Calculated properties

r2SCAN molecular dynamics run on BN, nitrogen recoil atom, hexagonal BN structure, bonded to 3 B, 192-atom cell at 0 K, at r2SCAN+rVV10's lattice, kicked along [-0.1 -0.52 0.62 1], 77° from pointing at a bonded neighbour, on a line that passes 1.2 Å from the B atom 3.0 Å ahead, one trajectory after a recoil of 24.8 eV finished: instantaneous KE of the primary recoil (t = 25.64 fs) = 3.01 eV, instantaneous KE of the primary recoil (t = 38.74 fs) = 2.09 eV, instantaneous KE of the primary recoil (t = 58.81 fs) = 0.33 eV, instantaneous KE of the primary recoil (t = 88.11 fs) = 0.51 eV, instantaneous KE of the primary recoil (t = 130.6 fs) = 0.31 eV